Compound & Space group & Theory & Remark & Formation energy [eV/atom] \\
\hline
ordered W1.5Mo0.5Cr & P4/mmm, tetragonal & PET-OMat-S (machine-learned potential) & - & 0.04 \\
Br6 Cs2 U1 & Fm-3m, cubic & MS-PBEl & doubtful: it includes the strain energy of another functional's geometry & -1.59 \\
Al5 Cu1 Ir1 Ni3 & P4mm, tetragonal & r²SCAN & - & -0.66 \\
Mo1 Rh1 Ti3 W1 & I4/mmm, tetragonal & SG4 & - & -0.31 \\
HfSnS3Se & Imm2 & PET-OMAD-S (machine-learned potential) & - & -0.93 \\
Fe1 Ir1 Ru1 Si1 & F-43m, cubic & r²SCAN & - & -0.44 \\
Al16 Hf1 Ir2 Ti3 & I4mm, tetragonal & TM & doubtful: it includes the strain energy of another functional's geometry & -0.45 \\
Cd8 Mg2 S6 Se3 Te1 & Pm, monoclinic & PET-OMAD-S (machine-learned potential) & - & -0.69 \\
Cl1 Cs2 I5 Nb1 & I4mm, tetragonal & r²SCAN & - & -1.40 \\
ordered MgS0.6Se0.4 & Immm, orthorhombic & GGA-PBEsol & - & -1.39 \\
Mg4CdHg5S2Se8 & Pm & PET-MAD-S 1.6 (machine-learned potential) & - & -0.80 \\
MgNiGa & P-62m & WC & doubtful: it includes the strain energy of another functional's geometry & -0.29 \\
Cu4 Ge2 Hg1 S2 Se6 Zn1 & Cm, monoclinic & GGA-PBEsol & - & -0.31 \\
Ga3Al2As3Sb2 & Cm & r2SCAN+rVV10 & - & -0.37 \\
Ge3 Nb1 Ti4 & I4/mcm, tetragonal & HSE06 & doubtful: it includes the strain energy of another functional's geometry & -0.70 \\
Au8 Hf3 In4 Zr5 & Amm2, orthorhombic & optB86b-vdW & doubtful: it includes the strain energy of another functional's geometry & -0.53 \\